Calculated properties

crystal & symmetry & system & functional & remark & result \\
\hline
Sc3SnO & C2/m & Mn substituting for Sn, 1 in 6 & HSE06 hybrid DFT & doubtful: the cell isn't fully relaxed & substitution energy 1.28 eV \\
Cr2C & Fddd & - & MVS & - & electronic density of states near the Fermi level (within about 0.4 eV) 0.782 states/eV per atom \\
tetragonal La2Rh4Ge3Si & No. 115 & gold-for-rhodium substitution (Au_Rh) (site 1 of 3), 1 of 16 replaced & WC & - & electronic density of states near the Fermi level (within about 0.4 eV) 0.644 states/eV per atom \\
tetragonal TaMn5Al4 & No. 123 & copper-for-manganese substitution (Cu_Mn) (site 2 of 3), 1 of 20 replaced & DFT (PBEsol) & - & substitution energy 0.29 eV \\